Calculated properties

| formula | symmetry | functional | Fermi-level density of states [per eV per atom] |
|---|---|---|---|
| RuNiTi2 | P4/mmm, #123 | DFT (r2SCAN) | 0.55 |